First-principles data

## amorphous InGaZnO4 (cooled at 3 K/ps), In atom (bonded to 5 O and 1 H; to 6 O without the defect; 1.87 Å from the defect) at an O vacancy holding one H (charge -1; as H on metal; the missing O was bonded to 1 In, 1 Ga and 2 Zn; nearest metals Zn at 1.6 Å, Zn at 1.9 Å, Ga at 2.2 Å, In at 2.6 Å and Ga at 3.0 Å)
LAK on r2SCAN geometries results
remark: such values missed their lab check, which had only other elements; a learned potential made the glass; metals trap two of the electrons, and in HSE06 such forms are almost never as stable as charge +1
¹¹⁵In NMR quadrupolar coupling parameter C_Q: -348 MHz